Computed values

Crystal, Space group, Functional, Result
monoclinic BeNaSbF6, No. 4, DFT-r2SCAN, atomic volume 14.6 Å3/atom
tetragonal Bi2LuO4Br, No. 123, DFT-HSE06, calculated electronic band gap 2.33 eV